{"compound": "amorphous oxide of In and Ga in the atomic ratio 1:1", "system": "metal atom (of those within 4 Å) whose 1s level changes most at an O vacancy (charge +2)", "method": "LAK ΔSCF on r2SCAN geometries", "remark": "not checked against measurements; a learned potential made the glass; some sites include a lasting rearrangement of the glass", "Ga 2p XPS BE shift variability between sites where the probed atom is Ga (1 SD, n = 11) [eV]": 0.47}